Computed values

| crystal | symmetry | theory | formation energy [eV per atom] |
|---|---|---|---|
| InIrTi6 | Pm-3 | DFT-r2SCAN | -0.36 |